Calculated properties

Crystal & Case & Functional & Remark & Result \\
\hline
thermal MoF5/SiH3N(CH3)2 ALD of MoSi2 on tetragonal MoSi2(110) with Mo/Si termination & doses: 10 Pa for 2 s then 100 Pa for 10 s, with 5 s purges & a mean-field microkinetic model on r2SCAN+rVV10//rev-vdW-DF2 (worse than guessing on published processes) & this model missed its lab check; growth from the precursor alone may be false; some by-products' volatility is assumed; saturation is unsure, as dense layers rebuild the surface; self-limited growth, with solid C favoured; the amount may depend on the film's assumed reach & net Mo growth per cycle (400 °C) 0.63 atoms/nm²; net Si growth per cycle (400 °C) 1.3 atoms/nm² \\
thermal ALD of Mo on Mo(110) from MoCp2Cl2, then AlH3(N(CH3)3) & doses: 10 Pa for 2 s then 100 Pa for 10 s, with 5 s purges & a mean-field microkinetic model on r2SCAN+rVV10//rev-vdW-DF2 (worse than guessing on published processes) & this model missed its lab check; the precursor already loosens a ligand as it lands; the model has no sink for the precursor's carbon, so any that stays limits growth; the cycles deposit an excess of the co-reactant's metal, with solid C favoured; the co-reactant alone keeps depositing its own metal & net Mo growth per cycle (100 °C) 0.00 atoms/nm² \\